| formula | symmetry | case | theory | remark | result |
|---|---|---|---|---|---|
| SrBiO₂Cl(010) | P2₁/m | 6.3 Å slab | HSEsol | - | electron affinity 1.59 eV |
| Ni₃AgAl₄ | P4/mmm | - | DFT-r2SCAN | - | formation energy -0.52 eV/atom |
| YRuGa₅ | P4/mmm | Heᵢ⁰, vs. pure elements, 28 atoms/cell | MS-B86bl | doubtful: it includes the strain energy of another functional's geometry | formation energy 1.30 eV |
| ordered GaTe₀.₅Se₀.₂₅S₀.₂₅ | - | V_Ga⁰ (site 5 of 8) in a sheet, vs. pure elements, 32 atoms/cell | TM | doubtful: it includes the strain energy of another functional's geometry | formation energy 2.34 eV |
| Ti₅MoCu₂(100) | I4/mmm | 6.7 Å slab | DFT-HSE06 | - | density of states within about 0.2 eV of the Fermi level 0.799 states/eV per atom |
| YInBi₂(110) | P4/mmm | 11.8 Å slab | DFT (LDA) | - | density of states within about 0.2 eV of the Fermi level 0.584 states/eV per atom |
| YFeB | P4/nmm | - | SevenNet-l3i5 (machine-learned potential) | - | elastic constant C44 29.97 GPa; Poisson's ratio (Hill average) 0.260; longitudinal speed of sound in a polycrystal 5.027 km/s; transverse speed of sound in a polycrystal 2.862 km/s; elastic Debye temperature 375.9 K |
| Fe₂Ge | P6̄2m | Al_Fe (12-fold site), 1 in every 18 substituted | r²SCAN+rVV10 | doubtful: it includes the strain energy of another functional's geometry | substitution energy 0.79 eV |
| Mg₂HfSnO₆ | R3 | V_Mg⁰ (site 2 of 2), vs. pure elements, 40 atoms/cell | r²SCAN+D3(BJ)-ATM | - | formation energy 9.44 eV |
| Sr₂Ag₂In(010) | C2/c | 6.1 Å slab | mBEEF | - | work function 2.87 eV |
| PtGaAl₄(110) | I4₁/amd | 10.5 Å slab | DFT-r2SCAN | - | calculated band gap 0.00 eV |
| ZrTiMoCu | F4̄3m | Ta_Ti, 1 in every 8 substituted | DFT-HSE06 | - | substitution energy 0.19 eV |
| Mo₈Ru | I4/mmm | - | DFT-PBEsol | - | density of states within about 0.4 eV of the Fermi level 0.862 states/eV per atom |
| BaMg₂AuSi | Fmm2 | - | DFT-PBEsol | - | volume 24.0 Å³/atom |
| PbSe2 | Pa-3 | - | DFT-r2SCAN | - | formation energy -0.40 eV/atom |
| ordered Hg₀.₂Zn₀.₈Te | I4̄m2 | V_Te⁰ (site 2 of 3), 30 atoms/cell | RS-DDH | - | calculated widest gap near the Fermi level 1.634 eV; calculated gap between filled and empty levels 1.634 eV |
| Ti₃AlN₂ MAX phase | - | Bi_Ti (6-fold site), 1 in every 24 substituted | DFT-r2SCAN | - | density of states within about 0.4 eV of the Fermi level 0.466 states/eV per atom |
| V2AlC MAX phase | P63/mmc | Sb substituting for Al, 1 in 8 | DFT-HSE06 | doubtful: it includes the strain energy of another functional's geometry | substitution energy 1.03 eV |
| LiBaAlF6 | P312 | (11-20) surface, 10.3 Å film | DFT-PBEsol | - | ionization energy 7.94 eV |
| PbFe2HfO6 | Pmn21 | - | DFT-PBEsol | not the ground state; doubtful | formation energy -1.80 eV/atom |
| CaB₂GeO₆ | R3̄ | - | HLE16 | - | calculated widest gap near the Fermi level 5.323 eV; calculated gap between filled and empty levels 5.323 eV |
| CoAl6 | P-1 | - | BLYP | - | density of states within about 0.4 eV of the Fermi level 0.411 states/eV per atom |
| TaMoS₃Se | P3̄m1 | - | DFT-HSE06 | - | density of states within about 0.4 eV of the Fermi level 0.269 states/eV per atom |
| Ir₃RhAl₄ | I4/mmm | Ge_Al, 1 in every 16 substituted | r²SCAN+SOC | - | density of states within about 0.4 eV of the Fermi level 0.381 states/eV per atom |
| Z phase (TaCrN) | - | (100) surface plane, 4.5 Å slab | DFT-r2SCAN | doubtful | work function 4.33 eV |
| ordered In₀.₂Al₀.₆Ga₀.₂P₀.₆As₀.₄ | Cm | - | PET-MAD-S 1.6 (machine-learned potential) | - | formation energy -0.57 eV/atom |
| Nb₂TiVS₂O₆ | Amm2 | - | DFT-r2SCAN | doubtful: the cell and its end members may not have kept one structure | energy of mixing from Nb2TiVO8 and Nb2TiVS8 in the Cmmm structure 124.1 meV/atom |
| Mo3IrPtAl3 | R3 | neutral Ir vacancy, 32-atom cell, from the pure elements | DFT-PBEsol | - | formation energy 3.11 eV |
| Hf₂Co₃Ge | - | (101̄0) slab, ~9 Å thick, indexed on the ordered crystal's axes | DFT-r2SCAN | - | work function 4.08 eV |
| HfTaTeSSe₂ | C2/m | - | DFT (LDA) | - | density of states within about 0.4 eV of the Fermi level 0.417 states/eV per atom |
| V4GeSiN2 | P-6m2 | Al substituting for Ge, 1 in 4 | DFT-HSE06 | - | density of states within about 0.4 eV of the Fermi level 0.542 states/eV per atom |
| Mg₄NiZn | Fmmm | Cd_Mg (site 2 of 2), 1 in every 16 substituted | DFT-PBEsol | - | density of states within about 0.4 eV of the Fermi level 0.408 states/eV per atom |